Simulation summary

| compound | symmetry | case | method | result | experiment |
|---|---|---|---|---|---|
| HfZrS2Se2 | Cm | - | optB88-vdW | lowest optical phonon frequency at Γ (imaginary shown as negative) 57.92 cm⁻¹ | - |
| CuIn2AsTe2 | I-4m2 | - | DFT-r2SCAN | lowest optical phonon frequency at Γ (imaginary shown as negative) 44.03 cm⁻¹ | - |
| Sr2Ca4TeSe4S | C2 | - | DFT-r2SCAN | mass per unit volume 3.980 g/cm³; avg. NN distance r_NN 2.978 angstrom; cell parameter a 7.457 angstrom; unit cell dimension b 12.92 angstrom; c-axis length 7.456 angstrom; lattice parameter β (conventional cell) 109.5 degrees | - |
| ZnZr3N4 | I4/mmm | - | DFT (LDA) | volume per atom 11 Å³ per atom | - |
| Sr2ZnO2ClBr | I4mm | - | r²SCAN+D3(BJ)-ATM | formation enthalpy -2.6 eV atom⁻¹ | - |
| In3BAsSb3 | Pm | - | DFT-r2SCAN | average nearest-neighbor distance at the 4-coordinate B site 2.402 angstrom | - |
| B2 FeSi | - | (110) plane strained biaxially by +1% | DFT-HSE06 | volume per atom 10 Å³ per atom | - |
| blue gold (AuIn2) | - | (110) plane strained biaxially by +1% | DFT-r2SCAN | mass per unit volume 9.887 g/cm³; avg. NN distance r_NN 2.846 angstrom; minimum first-shell distance around In 2.846 angstrom; distance from In to its farthest first-shell neighbor 2.864 angstrom; strain along the (110) plane normal -1.169 % | unstrained AuIn2 (Fm-3m): density = 10.3 g/cm³ |